Simulation summary

When the gas-phase dissociative ionization e⁻ + TeCl(OtBu) → TeCl + OtBu⁺ (rearranged) + 2 e⁻ is calculated with B2GP-PLYP-D3(BJ)//ωB97X-D3(BJ) (remark: not checked against measurements), the thermochemical onset at 0 K is 8.20 eV. When the gas-phase dissociative electron attachment e⁻ + PhPO3H2 → C6H6O2P (SMILES O=[P](O)c1ccccc1) + OH⁻ (parent molecule: phenylphosphonic acid) is calculated with CCSD(T)//ωB97X-D3(BJ) (remark: not checked against measurements), the thermochemical onset at 0 K is 3.31 eV.